Simulation summary

PET-OMat-S (machine-learned potential) predicts that orthorhombic CdPdMgCa2 [Imm2] has a lowest optical phonon frequency at Γ (imaginary shown as negative) of 63.75 cm-1. PBE+D3(BJ) predicts that trigonal ordered In0.25Ga0.75Se [P3m1] has a lowest optical phonon frequency at Γ (imaginary shown as negative) of 20.11 cm-1. DFT (PBEsol) predicts that trigonal ordered CdS0.5Se0.5 [P3m1] (at 2 GPa) has a lowest optical phonon frequency at Γ (imaginary shown as negative) of 34.88 cm-1. DFT (PBEsol) predicts that hexagonal diamond Si [P63/mmc] (+3.6% biaxial strain in the (0001) plane, other dimensions held) has a lowest optical phonon frequency at Γ (imaginary shown as negative) of 99.26 cm-1. MACE-MPA-0 (machine-learned potential) gives cubic perovskite ZrSrO3 a lowest optical phonon frequency at Γ (imaginary shown as negative) of -81.70 cm-1. DFT (PBEsol) gives tetragonal Zr2HfN3 [I4/mmm] a lowest optical phonon frequency at Γ (imaginary shown as negative) of 145.5 cm-1. DFT (PBE) predicts that NiAs-type MnSe (-1% biaxial strain in the (0001) plane) has a lowest optical phonon frequency at Γ (imaginary shown as negative) of 87.67 cm-1. DFT (PBE) predicts that cubic Rb2SiF6 (+0.5% uniaxial strain along [001]) has a lowest optical phonon frequency at Γ (imaginary shown as negative) of 50.69 cm-1, an average high-frequency dielectric constant of 1.876, an isotropically averaged refractive index n(λ → ∞) of 1.370 and a Δn (ne − no) of 0.000. In the lab, unstrained Rb2SiF6 (Fm-3m) shows a refractive index of 1.3534 (at 589 nm). DFT (PBEsol) gives trigonal ordered Ga0.5Al0.5As0.5Sb0.5 [P3m1] (+5.4% shear strain between [1-100] and [0001]) a lowest optical phonon frequency at Γ (imaginary shown as negative) of 45.26 cm-1. PET-OMAD-S+D3(BJ) (machine-learned potential) predicts that trigonal AlGaYN3 [P3m1] has a lowest optical phonon frequency at Γ (imaginary shown as negative) of -43.23 cm-1. PET-OMat-S (machine-learned potential) predicts that W2CoNiSi8 [P2/m] has a lowest optical phonon frequency at Γ (imaginary shown as negative) of -71.75 cm-1. SevenNet-l3i5+D3(BJ) (machine-learned potential) gives InGaY2N4 [P-42m] a lowest optical phonon frequency at Γ (imaginary shown as negative) of 105.5 cm-1. DFT-LDA predicts that CoAl3 [P4/mmm] (+2.4% biaxial strain in the (001) plane) has a lowest optical phonon frequency at Γ (imaginary shown as negative) of 105.1 cm-1. revPBE gives an isolated sheet of Al2ZnSe4 a lowest optical phonon frequency at Γ (imaginary shown as negative) of 30.55 cm-1. MACE-MPA-0 (machine-learned potential) predicts that CaHfO2 [R3m] has a lowest optical phonon frequency at Γ (imaginary shown as negative) of 95.27 cm-1. r2SCAN meta-GGA gives hexagonal ordered Ge1.5Sn1.5N4 [P-6] a lowest optical phonon frequency at Γ (imaginary shown as negative) of -58.28 cm-1. PET-MAD-S 1.6 (machine-learned potential) predicts that hexagonal AlZr4N3 [P6_3/mmc] has a lowest optical phonon frequency at Γ (imaginary shown as negative) of 49.60 cm-1. PET-OMAD-S (machine-learned potential) predicts that ZnAl [R-3m] has a lowest optical phonon frequency at Γ (imaginary shown as negative) of 132.1 cm-1. AM05 predicts that hcp Cd has a lowest optical phonon frequency at Γ (imaginary shown as negative) of 37.85 cm-1. DFT (PBEsol) predicts that wurtzite GaAs has a lowest optical phonon frequency at Γ (imaginary shown as negative) of 56.70 cm-1. PET-OMat-S (machine-learned potential) predicts that Ag3Cu3Sn2 [Pm] has a lowest optical phonon frequency at Γ (imaginary shown as negative) of 30.37 cm-1. PET-MAD-S 1.6 (machine-learned potential) predicts that tetragonal BiNb [I4_1md] (-1.6% biaxial strain in the (001) plane) has a lowest optical phonon frequency at Γ (imaginary shown as negative) of 93.55 cm-1. PET-OMat-S+D3(BJ) (machine-learned potential) predicts that SiSSe [P3m1] (on the lattice of GeSSe) has a lowest optical phonon frequency at Γ (imaginary shown as negative) of 166.4 cm-1. revPBE gives half-Heusler BiNiY a lowest optical phonon frequency at Γ (imaginary shown as negative) of 147.8 cm-1.